Simulation summary

Cu3BaO4 (space group Cmmm, orthorhombic); HSE06 (remark: doubtful); calculated band gap: 2.63 eV
ZrAg3Se4 (space group Fmm2, orthorhombic); HSE06; calculated band gap: 0.00 eV
Fe2MnSiGe (space group Pmma, orthorhombic); r2SCAN; calculated band gap: 0.00 eV
SrBa2Sb2 (space group P-3m1, trigonal); HSE12; calculated band gap: 0.92 eV
In2Au4Ca (space group I4/mmm, tetragonal), -3% biaxial strain in the (100) plane, other dimensions held; HSE06; calculated band gap: 0.00 eV
In2Se5 (space group Cc, monoclinic), -3% uniaxial strain along [100]; HLE16; calculated band gap: 1.70 eV
ordered Ga0.5Al0.5P0.5Sb0.5 (space group Pmc21, orthorhombic); WC; calculated band gap: 0.25 eV
C10H8Br2Cl2N2Pt (space group P-1, triclinic), at 2 GPa; rVV10; calculated band gap: 1.67 eV
Cu3Ge (space group Pm-3m, cubic), +2.25% shear strain between [001] and [110]; PBEsol+D3(BJ); calculated band gap: 0.00 eV
SbGaO3 (space group P4mm, tetragonal); TASK; calculated band gap: 2.16 eV
UCoGa5 (space group P4/mmm), +1.5% biaxial strain in the (001) plane, other dimensions held; HSE06; calculated band gap: 0.00 eV [lab value: unstrained UCoGa5 (P4/mmm): band gap 0 eV (a metal, no gap)]
PdAg3PtNb (space group Pm, monoclinic), Amm2 order; PBEsol; calculated band gap: 0.00 eV
ordered Ga0.2Al0.8As (space group I-4m2, tetragonal), +2% uniaxial strain along [110]; HSE06; calculated band gap: 2.02 eV
ordered GaP0.2As0.8 (space group Imm2, orthorhombic), +3% biaxial strain in the (001) plane, other dimensions held; HSE06@PBE; calculated band gap: 0.86 eV [lab value: unstrained GaP0.2As0.8 (alloy, F-43m): band gap 1.65 eV (300 K, direct, electroreflectance)]
ordered Ta4CoAl0.5Ga0.5 (space group P422, tetragonal), -2% biaxial strain in the (001) plane; HSE06; calculated band gap: 0.00 eV
ordered PbSi0.25Ge0.75 (space group Pmm2, orthorhombic), on the lattice of Sn4SiGe3; SOGGA; calculated band gap: 0.00 eV
Y3PBi2 (space group P-3m1, trigonal); HSE06; calculated band gap: 0.00 eV
CrW2TiN4 (space group P3m1, trigonal), P3m1 order with 14% unlike pairs; HSE06; calculated band gap: 0.00 eV
Hf2ZrTiO8 (space group C2/m), +0.5% biaxial strain in the (001) plane; HSE06; calculated band gap: 4.15 eV
V2ZrS (space group Cmcm, orthorhombic); HSE06; calculated band gap: 0.00 eV
BiCaBaBr (space group R-3m, rhombohedral); LDA (VWN); calculated band gap: 1.69 eV
Co4MnTi (space group F-43m, cubic), -1.5% biaxial strain in the (001) plane; r2SCAN (remark: doubtful); calculated band gap: 0.00 eV
Cu2MgSiSSe3 (space group Cm, monoclinic), Cm order with 50% unlike pairs; HSE06; calculated band gap: 2.00 eV
CdI2-type HfS2; rev-vdW-DF2; calculated band gap: 0.91 eV [lab value: band gap 1.96 eV (indirect)]